Computed values

| Compound | Space group | System | Theory | Remark | Result |
|---|---|---|---|---|---|
| MgGeN2 | P3m1 | neutral Mg-on-Ge antisite, 36-atom cell, from the pure elements | RPBE | doubtful: it includes the strain energy of another functional's geometry | defect formation energy 0.40 eV |
| HfZrAs4 | No. 31 | - | LDA | - | energy of formation -0.90 eV/atom |
| orthorhombic LaBCO | - | - | rSCAN | doubtful | density of states within about 0.4 eV of the Fermi level 0.293 states/eV per atom |
| Sb2Te3 (antimony tritelluride) | No. 166 | 2D sheet, 3 layers | PBE+D3(BJ) | - | mean distance to the nearest neighbour 3.023 Å; height between the outermost atoms 27.39 Å; mean spacing of the layers 10.01 Å |